Calculations on Ga5AlN4As2 (P3m1) (+1.5% shear strain between [0001] and [1-100]) with DFT-PBEsol yield a ΔE vs. the undeformed cell of 0.410 meV per atom and a shear stress of 0.628 GPa.
Calculations on AlN (Fm-3m) (+2.4% shear strain between [001] and [110]) with DFT-PBEsol yield a ΔE vs. the undeformed cell of 4.626 meV per atom and a shear stress of 7.473 GPa.